formula  space group  measured  method  calculated band gap [eV]
InN  F-43m  band gap 0.61 eV (zincblende, direct)  r2SCANh  0.41
RhGeTe  Pbca  -  r2SCAN meta-GGA  0.36
Mg2CdZnS4  I-42m  -  DD-RSH-CAM with spin-orbit coupling  4.31
Sr₃GaGe₃  C2/m  -  r2SCAN meta-GGA  0.00
AlAsO₃  Pnma  -  HSE06 hybrid DFT  4.86
α-Mg₂V₂O₇  P2₁/c  -  HSE06 hybrid DFT  4.78
Sc8OsV7O32  C2  -  HSE06 hybrid DFT  2.08
CaMgO2  R-3m  -  HSE06 hybrid DFT  6.05